Simulation summary

Compound	Space group	Theory	Largest local magnetic moment (spin contribution) [Bohr magnetons]
Na2LiGdGa8	P6/mmm	PBE+U	6.930